Formula & Symmetry & Case & Method & Remark & Result \\
\hline
gaseous GeBr3I & - & name: tribromoiodogermane & CCSD(T)//ωB97X-D3(BJ) & - & vertical ionization energy 10.03 eV \\
gas-phase dissociation InHEt → InH + C2H5 & - & - & CCSD(T)//ωB97X-D3(BJ) & not checked against measurements & bond dissociation energy at 0 K 0.88 eV \\
4H-SiC & - & interstitial Ta, 4H, q = +1 & DFT (r2SCAN) & - & Bader charge of Si (mean over 2 atoms 2.5 Å from the defect's centre) 2.67 e; Bader charge of Si (one atom 2.7 Å from the defect's centre) 2.73 e; Bader charge of Si (mean over 2 atoms 3.6 Å from the defect's centre) 2.73 e; Bader charge of C (one atom 3.6 Å from the defect's centre) -2.73 e; Bader charge of C (one atom 3.9 Å from the defect's centre) -2.77 e \\
Ne–Ne pair (neutral atoms, isolated) & - & lowest state identified, atoms colliding head-on, vs. initial relative kinetic energy & scalar-relativistic LDA & the same calculation in r2SCAN missed its lab check on noble gases' repulsion below 80 eV & distance of closest approach (at 1 eV) 1.738 Å; distance of closest approach (at 3 eV) 1.523 Å; distance of closest approach (at 10 eV) 1.275 Å; distance of closest approach (at 30 eV) 1.034 Å; distance of closest approach (at 100 eV) 0.684 Å; distance of closest approach (at 300 eV) 0.4807 Å \\
unsupported 8-cation-layer (101) slab cleaved from ferroelectric o-HfO$_{2}$ (Pca21) & - & P ∥ c, OH⁻(ads) on the P+ face and H⁺(ads) on the P− face, 1 of each per 36 Å² cell & r2SCAN+rVV10 & not checked against measurements & effective coordination number in cation layer 1 (counted from the polarization's positive face) 5.3; effective coordination number in cation layer 2 (counted from the polarization's positive face) 6.8; effective coordination number in cation layer 3 (counted from the polarization's positive face) 6.8; effective coordination number in cation layer 4 (counted from the polarization's positive face) 6.7; effective coordination number in cation layer 5 (counted from the polarization's positive face) 6.8; effective coordination number in cation layer 6 (counted from the polarization's positive face) 6.8 \\
Ru(OH)_ads → Ru_ads + OH_ads on ruthenium (0001) & - & - & r2SCAN+rVV10//rev-vdW-DF2 & this method puts whole depositions too far uphill & reaction energy (each species adsorbed separately) 0.28 eV \\
amorphous InGaZnO$_{4}$ cooled from the melt at 270 K/ps & - & O atom (bonded to 2 In and 1 Ga; 3.12 Å from the defect) at an O vacancy (charge 0; the missing O was bonded to 2 In, 1 Ga and 1 Zn; nearest metals Zn at 1.8 Å, In at 1.9 Å, In at 2.7 Å, Ga at 3.3 Å and Ga at 3.5 Å) & LAK on r2SCAN geometries & such values missed their lab check; a learned potential made the glass; includes a lasting rearrangement of the glass & quadrupole coupling C_Q of ¹⁷O 5.67 MHz \\
N on O's site in amorphous In-Ga-Zn oxide (In:Ga:Zn = 1:4:1) & - & at an O site originally bonded to Ga at 1.80 Å, Ga at 1.81 Å, Ga at 2.03 Å & hybrid DFT (HSE06) & a learned potential made the glass; not checked against measurements, and a related check on crystals missed; one site in one model & reaction energy of filling the O vacancy (negative if favourable) (from ½N2, charge 0 when empty and -1 when filled, Fermi level at the conduction band minimum) 1.03 eV; reaction energy of filling the O vacancy (negative if favourable) (from ½N2, charge +2 when empty and -1 when filled, Fermi level at the conduction band minimum) -1.24 eV \\
anatase TiO$_{2}$:Al (4 Al replacing Ti, 2 O vacancies, 8-formula-unit cell) & - & energetically preferred among sampled configurations, mechanically free, P1 structure, axes a ≤ b of the anatase parent cell & DFT (PBEsol) & not checked against measurements; the anatase cell is probably only metastable; the anatase cell is partly reconstructed; an anion lies between two sites, so this means little; includes local shifts around the defects & mean polar displacement of Ti along a 0.007 Å; mean polar displacement of Ti along b 0.241 Å; mean polar displacement of Ti along c 0.150 Å; ionic polarization from formal charges 38.0 μC/cm² \\
Mg atom inserted into amorphous AlN & - & charge state 0, averaged over the lowest-energy site in each cell & DFT (r2SCAN) & not checked against measurements; a learned potential made the glass & solution energy (against bulk Mg) 0.82 eV; solution energy (against a free Mg atom) -0.89 eV \\
an O vacancy near the interface of amorphous Al2O3 on amorphous InGaZnO4 & - & 4.3 Å into the amorphous Al2O3 from interface 1, at a site bonded to 4 Al & hybrid DFT (HSE06) & one site in one model; one charge is only metastable; includes a wider rearrangement of the stack; a lower structure may be missing; this method missed its lab check; includes rebonding & vertical level above valence band of amorphous InGaZnO4 (charge +1 to +2) 2.12 eV; relaxation energy after the vertical transition (charge +1 to +2) 1.89 eV; mass-weighted displacement ΔQ between the charge states (+2/+1) 16.4 amu^½ Å \\
unsupported (100) thin film of I41/amd anatase TiO$_{2}$ with a thickness of 6 metal-atom layers & - & clean surface & one-shot HSE06 on r2SCAN+rVV10 orbitals and geometries & not checked against measurements; one-shot gaps come out too wide in this compound; the k-mesh can miss a band edge & electron affinity (mean of both faces) 3.92 eV; calculated band gap (counting any surface states) 4.20 eV \\
amorphous SiO$_{2}$ with a surface Si-CH$_{3}$ density of 4.1 nm⁻² & - & O atom (in a molecule with no bond to the surface; bonded to P) of intact adsorbed BuPO3H2, coverage 0.69 × 10¹⁴ cm⁻² & r2SCAN ΔSCF on r2SCAN+rVV10 geometries & not checked against measurements; one small patch, and a learned potential made the glass & core-level O 1s binding-energy shift (relative to O bonded to P in gaseous BuPO3H2) -1.31 eV; initial-state part of the O 1s shift (relative to O bonded to P in gaseous BuPO3H2) -0.37 eV; final-state (screening) part of the O 1s shift (relative to O bonded to P in gaseous BuPO3H2) -0.94 eV \\
Pt & Fm-3m, No. 225 & free-standing (110) slab, 1.11 nm thick,, thickness 8 ML, temperature 300 K, current direction [001] & RPBE on rescaled PBEsol geometries & not checked against measurements & ballistic conductance per width 22.6 G₀/nm; ballistic conductance per cross-sectional area 1.55 ×10¹⁵ S/m²; ratio to the bulk's ballistic conductance per area 0.754; ratio to the bulk's conductivity (at the same constant relaxation time) 0.543 \\
shorted capacitor of monoclinic (P21/c) Hf0.5Zr0.5O2 (001) between Ti-ended TiN(111) electrodes & - & 8 cation planes thick, ordered alloy, clamped to the polar phase's lattice, twofold axis a along the polar phase's long axis, rock-salt TiN strained to fit the film, abrupt single-domain model & TASK on r2SCAN+rVV10 geometries & the same calculation in HSE06 missed its lab check & electron barrier (mean of both interfaces) 0.74 eV; hole barrier (mean of both interfaces) 4.42 eV \\
fluorinated α-Al$_{2}$O$_{3}$ (0001) surface with an F coverage of 15.3 nm⁻² & - & reaction Al(C2H5)2* + F* → Al vacancy + AlF(C2H5)2(g) at a top Al atom (originally bonded to 3 O and 3 F), 1.37 nm² surface cell & HSE06-D3(BJ)//r2SCAN+rVV10 & not checked against measurements & desorption energy of the etch product 1.97 eV \\
baddeleyite (ZrO$_{2}$) & - & substitutional Pb impurity at the Zr site, charge -2, atom: Zr with 7 O at 1.96 to 2.28 Å, 4.0 Å from the defect & HSE06 ΔSCF on r2SCAN geometries & such values missed their lab check, which had only other elements & core-level Zr 3d binding-energy shift (relative to the perfect crystal) -0.62 eV \\
third transition state for Si–N bond breaking in silicon nitride wet etching by aqueous OH⁻ (cluster model Si(NH$_{2}$)F$_{2}$-NH$_{2}$) & - & 3 further explicit waters, etchant at 1 mol/L, associative path; at this point: Si-N breaks and H transfer & B3LYP-D4/C-PCM & - & Si-N distance (bond to the leaving group) 2.544 Å; magnitude of the imaginary frequency 40 cm-1 \\
unmodified gold (111) & - & ordered monolayer of the alkyne C10H18 (R-C≡CH → RCC* + ½ H2, R = octyl) & r2SCAN+rVV10 on rev-vdW-DF2 geometries & this kind of calculation missed its lab check; without the herringbone reconstruction & packing density with the lowest energy per molecule (out of 3.92, 4.58 and 5.49) 3.92 molecules/nm² \\
substitutional P at the Al site 2.1 Å below the Al/Ru-terminated RuAl(110) surface & - & - & RPBE on rescaled rev-vdW-DF2 geometries & the same calculation in rev-vdW-DF2 missed its lab check on pure metals & substitution energy (P taken from gaseous PH3 minus 3/2 H2, Al returned to solid Al) 0.05 eV; segregation energy (from the like site 4.2 Å deep, negative if this site is favored) -0.01 eV \\
SiCl$_{2}$I$_{2}$ on the Si-terminated C49-TiSi$_{2}$(021) surface (a < c < b) & - & - & r2SCAN+rVV10//rev-vdW-DF2 & the same calculation in rev-vdW-DF2 missed its lab check & adsorption energy (negative if bound) -0.49 eV; formation energy (against HCl(g), SiH4(g), HI(g) and H2(g)) -3.48 eV \\
wurtzite GaN co-doped with Li (4.17% of cation sites) and P (4.17% of cation sites) & - & stress-free, Ga$_{44}$Li$_{2}$P$_{2}$N$_{48}$ SQS supercell, one configuration & DFT (r2SCAN) & not checked against measurements & static permittivity perpendicular to c (at fixed strain) 10.04; static permittivity along c (at fixed strain) 11.02 \\
reactant complex of the gas-phase abstraction Ni(EtCp)2 + H → Ni(cyclo[C(CH2CH2)CHCHCHCH])(EtCp) + H2 & - & doublet spin state & ωB97X-D3(BJ) & - & entropy at 298 K and 1 bar relative to the separated reactants -117.7 J/(mol K); Ni-H distance (additional bond between the two reactants) 1.43 Å; Ni-H Mayer bond order (additional bond between the two reactants) 0.88; total Hirshfeld charge on the first reactant's atoms 0.03 e; net spin population on the first reactant's atoms 1.04 \\
Ce-doped polar orthorhombic Hf$_{0.5}$Zr$_{0.5}$O$_{2}$ (Pca2₁) with Ce on 6.25% of cation sites & - & (001) thin film, in-plane biaxial strain -1%, one Hf$_{15}$Zr$_{15}$Ce$_{2}$O$_{64}$ quasirandom supercell, homogeneous ferroelectric switching along the polar/spacer layer-exchange path & r2SCAN+rVV10 & not checked against measurements & switching barrier 52.4 meV per formula unit; energy of the reversed state relative to the start, with the dopants left in place -0.4 meV per formula unit; spontaneous polarization (half the charge switched along c) 54.4 μC/cm² \\